Calculated properties

InSbO4 (F-43m) | vdW-DF2 (remark: without LO-TO splitting) | top optical phonon 820 cm-1
CdZnSe2 (Pmc21) | MS1 | volume 25.9 Å³/atom
InAl2BSb4 (R3m) | MACE-MPA-0 (machine-learned potential) | elastic constant C44 18.21 GPa | Poisson's ratio (Hill average) 0.328 | Vickers hardness (empirical estimate) 3.077 GPa | longitudinal speed of sound in a polycrystal 4.049 km/s | transverse speed of sound in a polycrystal 2.050 km/s | elastic Debye temperature 223.9 K
BeCuAgGeTe4 (I-4) | MACE-MPA-0 (machine-learned potential) | bulk modulus 44 GPa